r2SCAN meta-GGA run on Ag4InP10 (R3m), (0001) surface, ending in Ag3P over 3 P finished: work function Φ = 4.46 eV
r2SCAN meta-GGA run on barium oxide (BaO3) (Aea2, orthorhombic), (011) surface, terminated by a half layer of O over Ba finished: work function Φ = 3.80 eV
r2SCAN meta-GGA run on UPtGe (Imm2), (011) surface, ending in Ge over U finished: work function Φ = 3.20 eV
r2SCAN meta-GGA run on strontium rhodium boride (Sr3Rh8B6) (Fmmm, orthorhombic), (010) surface, terminated by 3 B over 6 Rh finished: work function Φ = 5.36 eV
r2SCAN meta-GGA run on HgCd4O5 (C2/m), (010) surface, ending in HgCd4O5 over HgCd4O5 finished: work function Φ = 4.91 eV
r2SCAN meta-GGA run on lead niobium sulfide (PbNb3S6) (P63/mcm, hexagonal), (10-11) surface, terminated by S over Pb finished: work function Φ = 4.50 eV
r2SCAN meta-GGA run on titanium aluminum antimonide (Ti5AlSb2) (I4/mcm, tetragonal), (110) surface, terminated by 2 Ti over Sb finished: work function Φ = 3.80 eV
r2SCAN meta-GGA run on (01-12) 57R-silicon carbide surface (R3m, rhombohedral), terminated by SiC (out of Si4C4) over a half layer of Si4C4, Si3C3 (out of Si4C4), Si2C2 (out of Si3C3) and Si4C4 finished: work function Φ = 4.75 eV [lab value: SiC (6H, P63mc): work function = 4.7 eV (300 K, n-type)]
r2SCAN meta-GGA run on L10 FePd (P4/mmm), (001) surface, ending in Fe over Pd finished: work function Φ = 4.38 eV
r2SCAN meta-GGA run on lanthanum nickel palladium silicide (LaNiPdSi2) (I-4m2, tetragonal), (001) surface, terminated by a half layer of La over Si finished: work function Φ = 2.00 eV
r2SCAN meta-GGA run on Fe6Ge2B (P-62m), (10-10) surface, ending in Fe over Ge finished: work function Φ = 4.63 eV
r2SCAN meta-GGA run on BaCaSn3 intermetallic (Cmce, orthorhombic), (100) surface, terminated by a half layer of Sn over 2 Ca finished: work function Φ = 3.03 eV
r²SCAN+rVV10 run on Cu5Sn2Te7 (C2), (100) surface, ending in Te over Cu finished: work function Φ = 5.13 eV
r2SCAN meta-GGA run on MoRu6Al5 intermetallic (Immm, orthorhombic), (011) surface, terminated by a half layer of Al over Ru, Al, Ru, Al, Ru and Mo finished: work function Φ = 4.08 eV
r2SCAN meta-GGA run on Nb2PtGa3 intermetallic (P63/mmc, hexagonal), (10-11) surface, terminated by 2 Ga over Pt finished: work function Φ = 4.85 eV
r2SCAN meta-GGA run on scandium rhenium oxide (ScRe2O6) (P21/c, monoclinic), (11-1) surface, terminated by O over 2 O finished: work function Φ = 5.47 eV